Calculated properties

r2SCAN+rVV10 predicts that AgRh2F12 (P-1) has an Ag rms displacement from equilibrium along a, ⟨u_a²⟩^(1/2), at 298 K of 0.134 Å, an Ag rms displacement from equilibrium along b, ⟨u_b²⟩^(1/2), at 298 K of 0.131 Å, an rms displacement of Ag along c at 298 K of 0.125 Å, a Rh rms displacement from equilibrium along a, ⟨u_a²⟩^(1/2), at 298 K of 0.133 Å, a Rh rms displacement from equilibrium along b, ⟨u_b²⟩^(1/2), at 298 K of 0.133 Å and an rms displacement of Rh along c at 298 K of 0.128 Å.
r2SCAN+U gives SnFeSbO6 (P42nm, No. 102) an rms displacement of Fe along c at 298 K of 0.054 Å, a root mean square atomic displacement (Fe, ⊥ c, 298 K) of 0.066 Å, an rms displacement of Sn along c at 298 K of 0.048 Å, a root mean square atomic displacement (Sn, ⊥ c, 298 K) of 0.057 Å, an rms displacement of Sb along c at 298 K of 0.046 Å and a root mean square atomic displacement (Sb, ⊥ c, 298 K) of 0.053 Å.
r2SCAN gives NiNbB2 (Pnma, No. 62) a Nb rms displacement from equilibrium along a, ⟨u_a²⟩^(1/2), at 298 K of 0.053 Å, a Nb rms displacement from equilibrium along b, ⟨u_b²⟩^(1/2), at 298 K of 0.047 Å, an rms displacement of Nb along c at 298 K of 0.048 Å, a Ni rms displacement from equilibrium along a, ⟨u_a²⟩^(1/2), at 298 K of 0.053 Å, a Ni rms displacement from equilibrium along b, ⟨u_b²⟩^(1/2), at 298 K of 0.061 Å and an rms displacement of Ni along c at 298 K of 0.052 Å.
r2SCAN+rVV10 gives AlAgBa2S4 (P21/c, No. 14) an Al rms displacement from equilibrium along a, ⟨u_a²⟩^(1/2), at 298 K of 0.091 Å, an Al rms displacement from equilibrium along b, ⟨u_b²⟩^(1/2), at 298 K of 0.104 Å, an rms displacement of Al along c at 298 K of 0.094 Å, a S rms displacement from equilibrium along a, ⟨u_a²⟩^(1/2), at 298 K of 0.104 Å, a S rms displacement from equilibrium along b, ⟨u_b²⟩^(1/2), at 298 K of 0.143 Å and an rms displacement of S along c at 298 K of 0.109 Å.
r2SCAN gives sillimanite (Al2SiO5) (Pnma) an O rms displacement from equilibrium along a, ⟨u_a²⟩^(1/2), at 298 K of 0.077 Å, an O rms displacement from equilibrium along b, ⟨u_b²⟩^(1/2), at 298 K of 0.068 Å and an rms displacement of O along c at 298 K of 0.079 Å.
r2SCAN+U predicts that GeVO4 (I41md, No. 109) has an rms displacement of Ge along c at 298 K of 0.049 Å, a root mean square atomic displacement (Ge, ⊥ c, 298 K) of 0.054 Å, an rms displacement of V along c at 298 K of 0.054 Å, a root mean square atomic displacement (V, ⊥ c, 298 K) of 0.058 Å, an rms displacement of O along c at 298 K of 0.059 Å and a root mean square atomic displacement (O, ⊥ c, 298 K) of 0.066 Å.
r2SCAN predicts that TbMoB4 (Pbam) has a Tb rms displacement from equilibrium along a, ⟨u_a²⟩^(1/2), at 298 K of 0.052 Å, a Tb rms displacement from equilibrium along b, ⟨u_b²⟩^(1/2), at 298 K of 0.052 Å, an rms displacement of Tb along c at 298 K of 0.050 Å, a Mo rms displacement from equilibrium along a, ⟨u_a²⟩^(1/2), at 298 K of 0.043 Å, a Mo rms displacement from equilibrium along b, ⟨u_b²⟩^(1/2), at 298 K of 0.043 Å and an rms displacement of Mo along c at 298 K of 0.044 Å.
r2SCAN gives MnCu4Si2S7 (C2, No. 5) a Si rms displacement from equilibrium along a, ⟨u_a²⟩^(1/2), at 298 K of 0.083 Å, a Si rms displacement from equilibrium along b, ⟨u_b²⟩^(1/2), at 298 K of 0.085 Å, an rms displacement of Si along c at 298 K of 0.083 Å, a S rms displacement from equilibrium along a, ⟨u_a²⟩^(1/2), at 298 K of 0.091 Å, a S rms displacement from equilibrium along b, ⟨u_b²⟩^(1/2), at 298 K of 0.092 Å and an rms displacement of S along c at 298 K of 0.093 Å.